Ti2Mo6Al (P-3m1) by r²SCAN -> net magnetization 0.00 μB/atom
Co16Al15B (cobalt aluminum boride) (P-1, No. 2) by r²SCAN -> net magnetization 0.00 μB/atom
AsC3Zr4 (P63/mmc, No. 194) by r²SCAN -> net magnetization 0.00 μB/atom
cubic potassium hexafluoroantimonate by r²SCAN -> net magnetization 0.00 μB/atom
bromapatite (BrCa5O12P3) by HSE06 -> net magnetization 0.00 μB/atom
Hf3Sn2N2 (hafnium tin nitride) (R-3m, No. 166) by r²SCAN -> net magnetization 0.00 μB/atom
silver copper sulfide (Cmcm, No. 63) by r²SCAN -> net magnetization 0.00 μB/atom
La4Sb3Te (Pmmm, No. 47) by r2SCAN+rVV10 -> net magnetization 0.00 μB/atom
titanium difluoride (Pnma, No. 62) by r²SCAN -> net magnetization 0.00 μB/atom
Ba7Sr16Fe16SnN32 (P1) by r²SCAN -> net magnetization 0.00 μB/atom
CuLuPd3RhSc4 (P4/nmm, No. 129) by r²SCAN -> net magnetization 0.00 μB/atom
AlC23NSi23 (Pm, No. 6) by r²SCAN -> net magnetization 0.00 μB/atom
I-Cu2MoS4 (I-42m) by r2SCAN+rVV10 -> net magnetization 0.00 μB/atom
Ca2LaTaO6 (calcium lanthanum tantalum oxide) (Pc, No. 7) by HSE06 -> net magnetization 0.00 μB/atom
indium oxyfluoride (Pmmn, No. 59) by rev-vdW-DF2 -> net magnetization 0.00 μB/atom
ordered Cd0.5Zn0.5Te0.75Se0.25 (C2, No. 5) by HSE06+D3 -> net magnetization 0.00 μB/atom